{"formula": "CaMn4Al8", "sg": "I4/mmm", "xc": "r²SCAN", "rms group velocity of electrons at the Fermi energy [10⁵ m/s]": 1.97}
{"formula": "Eu2PdGe", "sg": "Amm2, no. 38", "xc": "r2SCAN+rVV10", "V/N [Å3/atom]": 25.5}
{"formula": "Ti2Pd9Bi", "sg": "P4/mmm, no. 123", "xc": "r²SCAN", "modulus of rigidity [GPa]": 62, "modulus of elasticity [GPa]": 166}
{"formula": "ordered GeSe0.875S0.125", "sg": "P-1, no. 2", "case": "scandium at the germanium position", "xc": "the study of a defect in HSE06 (with r2SCAN+rVV10's lattice and size correction)", "HSE06 donor ionization energy [eV]": 0.05, "deepest defect level from the nearest band edge (HSE06) [eV]": 0.05}
{"formula": "LiAlTe2", "sg": "I-42d, no. 122", "case": "(110) face", "xc": "the study of adsorption in HSE06 (starting from r2SCAN's structures)", "HSE06 ΔE_ads(H) [eV]": 0.78}
{"formula": "BaPd5", "sg": "P6/mmm", "experiment": "density = 9.66 g/cm³ (CaCu5 type, X-ray density, X-ray powder diffraction)", "xc": "r²SCAN", "D_calc [g/cm^3]": 9.58, "decomposition energy ΔE_d (compound minus competing phases) [meV atom⁻¹]": -15, "cohesive energy E_c [eV per atom]": 4.12, "electronic DOS g(E_F) [per eV per atom]": 0.91}
{"formula": "Ba4Ni48B24S", "sg": "Cm", "case": "no spin", "xc": "r²SCAN", "D_calc [g/cm^3]": 7.53, "cohesive energy E_c [eV per atom]": 5.28, "electronic DOS g(E_F) [per eV per atom]": 0.455}
{"formula": "Bi3NbO7", "sg": "C2221, no. 20", "case": "nitrogen at an interstitial site", "xc": "the study of a defect (r2SCAN, against HSE06's band edges)", "ΔH_f of the defect at E_F = E_VBM + E_g/2 in its most favorable growth limit [eV]": 3.68, "interstitial formation energy at mid-gap (elemental reference) [eV]": 2.65}
{"formula": "BiScO4", "sg": "I41md, no. 109", "xc": "G0W0@r2SCAN", "computed E_g (G0W0) [eV]": 1.54}
{"formula": "CoP3 skutterudite", "case": "beryllium at an interstitial site", "xc": "r²SCAN", "remark": "with the framework broken", "single-atom beryllium binding energy in the host [eV]": -1.18}
{"formula": "Cu2Sb", "sg": "P4/nmm, no. 129", "case": "(001) face", "xc": "r²SCAN", "surface energy [J m-2]": 0.49}
{"formula": "Mg14HgCdO16", "sg": "P4/mmm, no. 123", "xc": "HSE", "E_form [eV per atom]": -2.44}
{"formula": "Fe5CoGa2", "sg": "Pbam, no. 55", "case": "(120) face", "xc": "r²SCAN", "surface energy [J m-2]": 2.23}
{"formula": "V3C2", "sg": "Cmcm", "case": "(011) surface", "xc": "r2SCAN+rVV10", "surface energy [J m-2]": 3.16}
{"formula": "ZnGaPS", "sg": "Cc, no. 9", "case": "non-spin-polarized", "xc": "r2SCAN+rVV10", "V/N [Å3/atom]": 19.9}
{"formula": "Rb4OI2", "sg": "I4/mmm, no. 139", "xc": "r2SCAN+rVV10", "magnetic moment per atom [μ_B/atom]": 0.00}
{"formula": "Zr3Pd4", "sg": "R-3, no. 148", "xc": "r2SCAN+rVV10", "V/N [Å3/atom]": 17.9}
{"formula": "Lu5Ga3", "sg": "P63/mcm, no. 193", "xc": "r²SCAN", "D_calc [g/cm^3]": 9.44, "decomposition energy ΔE_d (compound minus competing phases) [meV atom⁻¹]": 22, "cohesive energy E_c [eV per atom]": 4.32, "electronic DOS g(E_F) [per eV per atom]": 1.10}
{"formula": "AgZn3GaS5", "sg": "C2221, no. 20", "case": "(150) face", "xc": "r²SCAN", "E_vac − E_VBM [eV]": 5.91}
{"formula": "Ta2Be3", "sg": "P-3m1", "case": "(0001) surface", "xc": "r²SCAN", "surface energy [J m-2]": 2.55}
{"formula": "Hf4BN3", "sg": "Pm-3m", "case": "dilute Ga solute", "xc": "r²SCAN", "ΔH_sol(Ga) [eV]": 2.71, "E_sol(Ga) at the solubility limit [eV]": 3.81, "misfit volume of Ga [Å3]": 15.0}
{"formula": "PrVO3", "sg": "P21/c, no. 14", "case": "(010) face, on: cation", "xc": "r2SCAN+U", "remark": "with the NH3 split", "adsorption energy for NH3 bound to a cationic metal or metalloid centre [eV]": -1.36}
{"formula": "Ca4Al2Si2O11", "sg": "C2", "case": "(20-1) surface", "xc": "HSE06, as a correction to r2SCAN+rVV10", "ionization energy of the lowest-energy surface (HSE06) [eV]": 6.34, "EA (HSE06) [eV]": -0.28}
{"formula": "SmGaTe2", "sg": "R-3m, no. 166", "xc": "r²SCAN", "bulk modulus B [GPa]": 32}